DFT results

crystal; space group; method; remark; result
Li3TaS4; Pmn21; G0W0 with the Bethe-Salpeter equation (from r²SCAN); -; "calculated optical gap by G0W0 and the Bethe-Salpeter equation 3.50 eV; energy of the lowest direct exciton by G0W0 and the Bethe-Salpeter equation 3.57 eV; calculated binding energy of the exciton that the optical gap counts 1.25 eV"
fresnoite (Ba2TiSi2O8); -; G0W0 with the Bethe-Salpeter equation (from r²SCAN); -; "calculated optical gap by G0W0 and the Bethe-Salpeter equation 4.92 eV; energy of the lowest direct exciton by G0W0 and the Bethe-Salpeter equation 4.99 eV; calculated binding energy of the exciton that the optical gap counts 2.14 eV"
KCdBr3; R-3; G0W0 with the Bethe-Salpeter equation (from r²SCAN); -; "calculated optical gap by G0W0 and the Bethe-Salpeter equation 4.65 eV; energy of the lowest direct exciton by G0W0 and the Bethe-Salpeter equation 4.72 eV; calculated binding energy of the exciton that the optical gap counts 0.78 eV"
ussingite (Na2AlSi3O8(OH)); -; G0W0 with the Bethe-Salpeter equation (from r²SCAN); -; "calculated optical gap by G0W0 and the Bethe-Salpeter equation 7.30 eV; energy of the lowest direct exciton by G0W0 and the Bethe-Salpeter equation 7.32 eV; calculated binding energy of the exciton that the optical gap counts 1.09 eV"
Na3TaS4; P-421c; G0W0 with the Bethe-Salpeter equation (from r²SCAN); -; "calculated optical gap by G0W0 and the Bethe-Salpeter equation 3.26 eV; energy of the lowest direct exciton by G0W0 and the Bethe-Salpeter equation 3.26 eV; calculated binding energy of the exciton that the optical gap counts 0.62 eV"
Rb2SeO3; P-3m1; G0W0 with the Bethe-Salpeter equation (from r²SCAN); estimated for the indirect exciton, with the direct one at 5.48 eV; calculated optical gap by G0W0 and the Bethe-Salpeter equation 5.23 eV
quartz-type BPO4; P3121; G0W0 with the Bethe-Salpeter equation (from r²SCAN); estimated for the indirect exciton, with the direct one at 10.16 eV; calculated optical gap by G0W0 and the Bethe-Salpeter equation 10.02 eV
α-NaNH2; Fddd; G0W0 with the Bethe-Salpeter equation (from r²SCAN); -; "calculated optical gap by G0W0 and the Bethe-Salpeter equation 3.99 eV; energy of the lowest direct exciton by G0W0 and the Bethe-Salpeter equation 3.99 eV; calculated binding energy of the exciton that the optical gap counts 0.99 eV"